AlBiO<sub>3</sub> (C2/m, No. 12) by PBEsol → computed band-gap energy 2.3 eV
MgSb<sub>4</sub>Te<sub>7</sub> (P-3m1, No. 164) by rev-vdW-DF2 (remark: doubtful: the gap is so narrow that the bands may be crossed or inverted) → computed band-gap energy 0.1 eV
HgCu<sub>2</sub>SbS<sub>4</sub> (I-42m, No. 121) by LDA → computed band-gap energy 0.0 eV
ordered Sn<sub>0.5</sub>Ge<sub>0.5</sub>S<sub>0.5</sub>Se<sub>1.5</sub> (P2<sub>1</sub>/m, No. 11) by r2SCAN+D3(BJ) → computed band-gap energy 0.4 eV
LuCr2AlO6 (R3) by HSE06 → computed band-gap energy 4.3 eV
TaW<sub>2</sub>Co (Fm-3m, No. 225) by PBEsol+DMFT (remark: not the ground state) → computed band-gap energy 0.0 eV
HgSnSTe (P2/m) by HSE06 → computed band-gap energy 0.0 eV
KAlSe<sub>2</sub> (I-42d, No. 122), at 2 GPa by GLLB-SC → computed band-gap energy 5.1 eV
ordered Hg<sub>0.5</sub>Zn<sub>0.5</sub>S<sub>0.75</sub>Te<sub>0.25</sub> (R3m, No. 160), ε<sub>biax</sub> = +1% in the (11-20) plane by HSE06 → computed band-gap energy 0.0 eV
ScTa<sub>2</sub>Ga<sub>4</sub> (I4/mmm, No. 139), ε<sub>biax</sub> = +1.5% in the (001) plane by HSE06 → computed band-gap energy 0.0 eV
ferrous molybdate (Cmcm, No. 63), using the CuMoO<sub>4</sub> cell parameters by r2SCAN → computed band-gap energy 0.0 eV
V<sub>2</sub>CrMn<sub>3</sub> (R-3m, No. 166), using the Mo<sub>2</sub>CrMn<sub>3</sub> cell parameters by HSE06 → computed band-gap energy 0.0 eV